First-principles data

ωB97M-V without VV10//ωB97X-D3(BJ) gives gaseous LaCl2(NHtBu) (name: (tert-butylamido)dichlorolanthanum) (remark: not checked against measurements) a mean static electronic polarizability of 19.8 Å³.

ωB97M-V without VV10//ωB97X-D3(BJ) gives gaseous RuH(hfac)(CO)2 (name: dicarbonyl(hexafluoroacetylacetonato)hydridoruthenium) (remark: not checked against measurements) a mean static electronic polarizability of 20.9 Å³.

ωB97M-V without VV10//ωB97X-D3(BJ) predicts that gaseous LaH(tBu)2 (name: bis(tert-butyl)hydridolanthanum) (remark: not checked against measurements) has a mean static electronic polarizability of 24.7 Å³.

ωB97M-V without VV10//ωB97X-D3(BJ) gives gaseous Pt(NH2)(acac) (name: (acetylacetonato)(amido)platinum) (remark: not checked against measurements) a mean static electronic polarizability of 18.4 Å³.

ωB97M-V without VV10//ωB97X-D3(BJ) predicts that gaseous CoCp(vtms) (name: (cyclopentadienyl)(vinyltrimethylsilane)cobalt) (remark: not checked against measurements) has a mean static electronic polarizability of 25.0 Å³.

ωB97M-V without VV10//ωB97X-D3(BJ) predicts that gaseous VH(vinyl)3 (name: hydridotrivinylvanadium) (remark: not checked against measurements) has a mean static electronic polarizability of 16.8 Å³.

ωB97M-V without VV10//ωB97X-D3(BJ) gives gaseous HfCl3(hmds) (name: (bis(trimethylsilyl)amido)trichlorohafnium) (remark: not checked against measurements) a mean static electronic polarizability of 30.5 Å³.

ωB97M-V without VV10//ωB97X-D3(BJ) gives gaseous MoCl5(thf) (name: pentachloro(tetrahydrofuran)molybdenum) (remark: not checked against measurements) a mean static electronic polarizability of 26.2 Å³.

ωB97M-V without VV10//ωB97X-D3(BJ) gives gaseous Nb(iPr)Cl4 (name: tetrachloro(isopropyl)niobium) (remark: not checked against measurements) a mean static electronic polarizability of 21.3 Å³.

ωB97M-V without VV10//ωB97X-D3(BJ) gives gaseous NbF5(thf) (name: pentafluoro(tetrahydrofuran)niobium) (remark: not checked against measurements) a mean static electronic polarizability of 13.7 Å³.

ωB97M-V without VV10//ωB97X-D3(BJ) gives gaseous TeH(hmds) (name: (bis(trimethylsilyl)amido)hydridotellurium) (remark: not checked against measurements) a mean static electronic polarizability of 25.0 Å³.

ωB97M-V without VV10//ωB97X-D3(BJ) predicts that gaseous ScCp2H (name: bis(cyclopentadienyl)hydridoscandium) (remark: not checked against measurements) has a mean static electronic polarizability of 20.3 Å³.

ωB97M-V without VV10//ωB97X-D3(BJ) gives gaseous SbCl2(OtBu) (name: (tert-butoxo)dichloroantimony) (remark: not checked against measurements) a mean static electronic polarizability of 18.0 Å³.